With r2SCAN, we obtain for In on Si's site next to interstitial Ni in diamond cubic Si in Fd-3m (charge +1) (remark: such values missed their lab check; one k-point can split like atoms by about 0.3 eV; the frozen core may make Si's shifts 10 to 20% too large) a silicon 2p initial-state chemical shift in binding energy, referenced to the perfect host and averaged over the 2 atoms in the highest-valued of 3 distinct sets located 3.6 Å from the centre of the defect of 0.24 eV, a silicon 2p initial-state core-level shift (CLS) in binding energy with respect to the pristine crystal, for the one atom with the lower value among 2 inequivalent types 3.9 Å from the center of the defect of 0.27 eV, an initial-state Si 2p core-level binding energy shift relative to the pristine crystal, averaged over 2 atoms at 3.9 Å from the defect center (higher value of 2 inequivalent site types at that distance) of 0.45 eV, an initial-state Si 2p core-level binding-energy shift relative to the perfect crystal, averaged over 2 atoms 4.0 Å from the defect center of 0.23 eV, an initial-state ΔBE(Si 2p) vs. defect-free crystal (single atom at r = 4.5 Å from defect center) of 0.26 eV and an initial-state Si 2p core-level binding-energy shift relative to the perfect crystal, averaged over 2 atoms 5.2 Å from the defect center of 0.36 eV.